HfZrSnSe2S4, sheet by DFT-r2SCAN (remark: doubtful) => CBM depth below vacuum 5.33 eV
AlBNAs(11-20) slab (space group #160), 4.9 Å thin film by DFT-PBEsol => CBM depth below vacuum 4.57 eV
Hf4PtS8Se2, sheet by DFT-HSE06 => CBM depth below vacuum 4.77 eV
ScNbO4 (scandium niobate) (space group #31), (100) face, 8.5 Å thin film by DFT-PBEsol => CBM depth below vacuum 3.31 eV
ScGaO3 (space group Pnma), (100) surface, 10.8 Å film by DFT-PBE => CBM depth below vacuum 3.76 eV
Al5GaTe3Se3, atomically thin sheet by DFT-PBEsol (remark: doubtful) => CBM depth below vacuum 3.62 eV
Sn3Si(11-20) slab (space group #156), 4.4 Å film with H-terminated surfaces by DFT-PBEsol => CBM depth below vacuum 3.10 eV
wurtzite indium phosphide(11-20) slab (space group #186), 8.4 Å thin film by r2SCAN+D3(BJ)-ATM => CBM depth below vacuum 3.73 eV; vs measured: InP (cubic, F-43m): electron affinity 4.4 eV
PbBrI (space group R3m), sheet, 3 layers by rev-vdW-DF2 (remark: doubtful) => CBM depth below vacuum 4.05 eV
AlBN2 (space group P3m1), (11-20) surface, 8.6 Å film by DFT-PBE => CBM depth below vacuum 2.44 eV
Zn2PbGeO4, atomically thin sheet by DFT (LDA) (remark: doubtful) => CBM depth below vacuum 2.77 eV
AlTaO4 (aluminum tantalate) (space group #12), (001) face, 12.4 Å thin film by DFT-PBE => CBM depth below vacuum 2.90 eV
Ge3C(11-20) slab (space group #186), 7.3 Å thin film by DFT-PBE => CBM depth below vacuum 4.10 eV
YScInN3 (space group Imm2), (010) surface, 7.0 Å film by r2SCAN+rVV10 => CBM depth below vacuum 2.43 eV
InSb3Se3Te3, sheet by DFT-PBEsol (remark: doubtful) => CBM depth below vacuum 4.85 eV
AlCl3 (aluminum chloride) (space group #12), atomically thin sheet, 1 ML by vdW-DF-cx => CBM depth below vacuum 2.42 eV
MgZnSe2, thin (11-20)-oriented layer, about 8 Å thick, with tellurium in place of the outermost selenium by DFT-PBEsol => CBM depth below vacuum 3.61 eV
YTaO4 (yttrium tantalate) (space group #4), (100) face, 10.3 Å thin film by DFT-PBE => CBM depth below vacuum 3.63 eV
PbSn4Se5 (space group I4/mmm), (110) surface, 9.0 Å film by DFT (LDA) => CBM depth below vacuum 4.13 eV
hexagonal LiO (space group P63/mmc), (11-20) surface, 4.7 Å film by DFT-PBE => CBM depth below vacuum 2.48 eV
CdZn3S4, (11-20) film, about 8 Å thick (on the ordered crystal's own axes) by HSE06@PBE => CBM depth below vacuum 3.65 eV
ScAlO3 (scandium aluminate) (space group #161), (11-20) face, 10.1 Å thin film by DFT-PBE => CBM depth below vacuum 2.87 eV
LiInSe2 (space group Pna21), (010) surface, 12.6 Å film by SCAN => CBM depth below vacuum 4.06 eV
Si2CN4(100) slab (space group #41), 5.5 Å thin film by DFT-PBEsol => CBM depth below vacuum 2.90 eV